## ordered ZnTe0.5Se0.5 in I-42d, no. 122, substitutional Li impurity at the Zn site (LiZn)
DD-RSH-CAM results
(0/−) acceptor level above the valence band: 0.06 eV
(0/−) acceptor level below the conduction band: 2.74 eV

## Bi2O2(SO4) in C2/c, N on O's site, site 8f at 0.09 0.36 0.78
HSE06 results
(+/0) donor level above the valence band: 0.31 eV
(+/0) donor level below the conduction band: 3.72 eV
(0/−) acceptor level above the valence band: 0.83 eV
(0/−) acceptor level below the conduction band: 3.20 eV